| Compound | Space group | Method | Magnetic moment [μB per atom] |
|---|---|---|---|
| AgPbBiO$_{2}$Te | P4/nmm | r²SCAN+rVV10 | 0.00 |